When solid C8H20Sb2 (SMILES C[CH2][Sb]([CH2]C)[Sb]([CH2]C)[CH2]C) (molecular crystal, space group P21/c, 4 formula units per primitive cell) is calculated with rev-vdW-DF2 (remark: the crystal's bond lengths may be wrong, to judge by measurements; the crystal's structure is less sure, from a coarse mesh), the density is 2.025 g cm⁻³ and the unique-axis cell parameter is 15.921 Å.

We ran PBEsol on Al randomly substituted for Nb in Nb3Al (No. 223) (8% of Nb sites, equivalent to 6.2 per 100 total lattice sites) and found that its density is 7.01 g cm⁻³ and its volumetric strain with respect to the ideal crystal with an equal number of sites (error bar of at least 0.5 percentage points) is -0.5 %.

We ran PBEsol on Zn randomly substituted for Al in CuAl2 (No. 140) (18% of Al sites, equivalent to 11.9 per 100 total lattice sites) and found that its density is 5.07 g cm⁻³ and its volumetric strain with respect to the ideal crystal with an equal number of sites (error bar of at least 0.5 percentage points) is -1.1 %.

We ran rev-vdW-DF2 on bulk solid ZnBr2 (framework-type crystal in I41/acd with 16 f.u./primitive cell) and found that its density is 4.280 g cm⁻³, its lattice constant a is 11.268 Å, its lattice constant c is 22.019 Å and its lowest optical phonon frequency at Γ is 31 cm-1.

We ran PBEsol on Ni randomly substituted for Al in Ni3Al (No. 221) (23% of Al sites or 5.8 defects per 100 total sites, initial magnetic moments parallel) and found that its density is 8.13 g cm⁻³ and its volumetric strain with respect to the ideal crystal with an equal number of sites (error bar of at least 0.5 percentage points) is -1.1 %.

When polar Pca2₁ Hf0.5Zr0.5O2 with cation-site fractions of 6.25% Mg and 6.25% W (unstressed, disorder represented by a single Hf14Zr14Mg2W2O64 quasirandom cell) is calculated with r²SCAN+rVV10, the density is 8.156 g cm⁻³ and the effective polar phonon frequency is 304 cm-1.

We ran r²SCAN+rVV10 on t-phase HfO2 (P42/nmc) with 6.25% La (cation-site basis) and 1.56% compensating O vacancies (O-site basis) (0% biaxial strain relative to the polar phase's (001) plane, lowest-energy orientation for this phase, one Hf30La2O63 SQS cell) (remark: the tetragonal cell is distorted, and is tetragonal only on average) and found that its density is 10.123 g cm⁻³ and its effective polar phonon frequency is 254 cm-1.

We ran rev-vdW-DF2 on solid Eu(C2H12B2N)3(thf) (C2H12B2N has SMILES [BH3-][N+]([BH3-])(C)C) (molecular crystal, space group Pca21, 8 formula units per primitive cell, an ordered model of a disordered crystal) and found that its density is 1.306 g cm⁻³, its shortest unit-cell edge is 10.248 Å, its second-shortest cell length is 20.318 Å and its greatest of the three unit-cell edge lengths is 21.457 Å.

We ran r²SCAN+rVV10 on La,H-codoped monoclinic Hf0.5Zr0.5O2 (P21/c) with La on 3.12% of cation sites and H on 1.56% of anion sites (unstressed, disorder represented by a single Zr16Hf15LaO63H quasirandom cell) and found that its density is 7.850 g cm⁻³ and its effective polar phonon frequency is 345 cm-1.

We ran PBEsol on vacancies created by randomly removing Al atoms in CoAl (No. 221) (24% of Al sites or 11.8 defects per 100 total sites, initial magnetic moments parallel) (remark: not fully relaxed) and found that its density is 6.28 g cm⁻³ and its volumetric strain with respect to the ideal crystal with an equal number of sites (error bar of at least 0.5 percentage points) is -6.3 %.

We ran rev-vdW-DF2 on solid Zr(C17H29)(C7H7) (C17H29 has SMILES CC(C)(C)c1cc(C(C)(C)C)[c-](C(C)(C)C)c1, C7H7 has SMILES C1=CC=C[CH-]C=C1) (crystalline molecular solid, P21/c symmetry, primitive-cell Z = 4) and found that its density is 1.330 g cm⁻³ and its unique-axis cell parameter is 20.988 Å.

When Co randomly substituted for Al in Al (No. 225) (2.9 for every 100 sites of the host lattice, starting from ferromagnetic order) is calculated with PBEsol, the density is 2.92 g cm⁻³ and the volumetric strain with respect to the ideal crystal with an equal number of sites (error bar of at least 0.5 percentage points) is -2.0 %.